Computed values

NS (P2$_1$/c), at 3 GPa / M06-SX (remark: doubtful: a label or description may not fit the structure that was computed) / calculated smallest direct gap 3.508 eV
ZnSiN2 (R-3m) / WC / calculated smallest direct gap 2.800 eV